First-principles data

transition-state theory on ωB97M-V//r2SCAN+rVV10 gives the reaction O-H* + Hf(NMe2)4 → O-Hf(NMe2)3* + HNMe2 (Hf(NMe2)4 = tetrakis(dimethylamido)hafnium) at a full inhibitor layer of CF3COOH (bound by CF3COOH + OH* → C2O2F3* + H2O; 4.2 per nm²), less one molecule per cell, on amorphous HfO2 with 6.7 OH per 100 Å² of surface (1.19 nm² cell, gas at 10 Pa) (remark: not checked against measurements; from a constrained structure, not a true saddle; one patch of a glass that a learned potential made; with estimated vibrations) a log10 of the net rate per site in s⁻¹ at 150 °C, for this reaction in the absence of competing ones of 0.4, a log10 of the net rate per site in s⁻¹ at 250 °C, for this reaction in the absence of competing ones of -0.7 and a log10 of the net rate per site in s⁻¹ at 350 °C, for this reaction in the absence of competing ones of -1.4.